Simulation summary

At the r²SCAN level, a Zn atom (bonded to 4 O; 3.96 Å from the defect) at an O vacancy with one H 2.5 Å away (charge -1; as H on metal; the missing O was bonded to 1 Ga and 3 Zn; the metals nearest to the vacant site are Ga at 1.6 Å, Zn at 1.6 Å, Zn at 1.7 Å, Zn at 2.5 Å and Ga at 3.2 Å) in gallium zinc oxide (amorphous, 1 Ga per 5 Zn) (remark: not checked against measurements; a learned potential made the glass; metals trap two of the electrons, and in HSE06 such forms are almost never as stable as charge +1; without the cell's charged background, about 0.2 eV higher per unit of positive charge; with the core hole its sign may differ) shows an initial-state Zn 1s binding-energy shift (relative to its element's mean in the defect-free film) of -0.19 eV and an initial-state Zn 1s binding-energy shift (relative to the same atom without the defect) of -0.10 eV.
According to r²SCAN, a Zn atom (bonded to 4 O; 3.95 Å from the defect) at interstitial H (charge -1; as H on metal; nearest metals Zn at 1.7 Å, Zn at 1.8 Å, Zn at 2.3 Å, Zn at 2.4 Å and Zn at 2.7 Å) in gallium zinc oxide (amorphous, 1 Ga per 1 Zn) (remark: not checked against measurements; a learned potential made the glass; usually not the lowest form at this charge; includes a lasting rearrangement of the glass; without the cell's charged background, about 0.2 eV higher per unit of positive charge; with the core hole its sign may differ) has an initial-state Zn 1s binding-energy shift (relative to its element's mean in the defect-free film) of 0.19 eV and an initial-state Zn 1s binding-energy shift (relative to the same atom without the defect) of -0.13 eV.
According to r²SCAN, a Zn atom (bonded to 3 O and 1 H; to 4 O without the defect; 1.97 Å from the defect) at an O vacancy holding two H (charge 0; as two H on metals; the missing O was bonded to 1 Ga and 3 Zn; nearest metals Ga at 1.8 Å, Zn at 2.1 Å, Zn at 2.2 Å, Zn at 3.1 Å and Zn at 3.2 Å) in amorphous Ga-Zn oxide (Ga:Zn = 1:2) (remark: not checked against measurements; a learned potential made the glass; includes a lasting rearrangement of the glass; with the core hole its sign may differ) has an initial-state Zn 1s binding-energy shift (relative to its element's mean in the defect-free film) of 0.67 eV and an initial-state Zn 1s binding-energy shift (relative to the same atom without the defect) of 0.76 eV.